First-principles data

crystal	symmetry	case	experimental value	theory	remark	result
Ni₃Fe	-	(111)-oriented slab, thickness ≈ 10 Å	-	PBEsol	-	net magnetic moment μ 1.26 μB per atom
Ga2S3	R-3c	-	Ga2S3 (Cc): formation enthalpy -516.3 kJ/mol (298 K)	PBE+D2	doubtful: it includes the strain energy of another functional's geometry	formation energy from the elements -0.58 eV/atom
GaSc₂AlN₄	Pm	-	-	PET-OMat-S (machine-learned potential)	-	bulk modulus B 149 GPa
SnGeTe₂	P4/mmm	-	-	MACE-MPA-0 (machine-learned potential)	-	atomic volume 29.9 Å³ per atom